Calculated properties

PET-OMat-S (machine-learned potential) predicts that CrAs2 [P63/mmc] has a bulk modulus of 90 GPa. DFT-r2SCAN predicts that LaAu2Li2 [I4/mmm] (-0.8% biaxial strain in the (001) plane) has a lattice constant a of 3.981 Å, a lattice constant c of 13.26 Å, a density of 8.643 g/cm³, a mean distance to the nearest neighbour of 2.807 Å, a shortest distance from Li to its first shell of neighbours of 2.715 Å and a longest distance from Li to its first shell of neighbours of 2.815 Å. DFT-r2SCAN gives Mg2Zn3O5 [Imm2] (-4.5% biaxial strain in the (001) plane, other dimensions held) an electron effective mass of 0.30 m_e. r²SCAN+D3(BJ)-ATM predicts that CAl4Cl6O [R3m] (at 1 GPa) (remark: doubtful) has a hole mass (harmonic mean over directions) of 1.540 m_e. WC gives AlPt2Cd [P4/mmm] a density of states within about 0.2 eV of the Fermi level of 0.316 states/eV per atom and a mean Fermi velocity of 7.642 10⁵ m/s. DFT-r2SCAN predicts that Cu2Co7Y3 [R-3m] has a density of 7.529 g/cm³, a mean distance to the nearest neighbour of 2.560 Å, a lattice constant a of 4.902 Å, a lattice constant c of 25.64 Å and a mean distance from the Cu site to its 12 nearest neighbours of 2.668 Å. PBEsol+SOC predicts that D019 GaFe3 (-3% (0001) biaxial strain) has a magnetic moment of 1.48 μB/atom. MACE-MPA-0 (machine-learned potential) predicts that CdZnGa2La2 [P-3m1] has a shear modulus (Hill average) of 34.15 GPa, a Young's modulus (Hill average) of 83.34 GPa, an elastic constant C11 of 130.9 GPa, an elastic constant C12 of 33.92 GPa, an elastic constant C13 of 36.79 GPa and an elastic constant C33 of 42.10 GPa. OFR2 gives PtFe7 [P4/mmm] a density of states within about 0.2 eV of the Fermi level of 0.515 states/eV per atom, a spin polarisation near the Fermi level of -22.91 % and a largest spin moment on one atom of 2.715 μB. DFT-PBEsol predicts that Ni5Co [P-62m] (+1% (0001) biaxial strain) has a volume of 10.5 Å³/atom. DFT-PBEsol gives Al3AgNi4 [P4/mmm] a formation energy of -0.46 eV/atom. DFT-PBEsol predicts that Au3AgCo3 [I4mm] has a density of states within about 0.2 eV of the Fermi level of 1.000 states/eV per atom, a spin polarisation near the Fermi level of -73.78 % and a largest spin moment on one atom of 1.788 μB. DFT-HSE06 predicts that UMgBa2O6 [Fm-3m] has a theoretical band gap of 3.95 eV. MACE-MPA-0 (machine-learned potential) gives Pt3Rb2S4 [Fmmm] (-1% (001) biaxial strain) (remark: doubtful: it relaxed to a cell whose proportions differ from the given one's by over 8%) an energy relative to the unstrained cell of 1.388 meV/atom and a mean in-plane stress, positive in tension of -0.870 GPa. BLYP predicts that AlAgY [P-6m2] has a density of states within about 0.2 eV of the Fermi level of 0.528 states/eV per atom. SevenNet-l3i5 (machine-learned potential) predicts that Sn3SeS3Te2 [P3m1] (remark: doubtful: it includes the strain energy of another functional's geometry) has a formation energy of -0.25 eV/atom.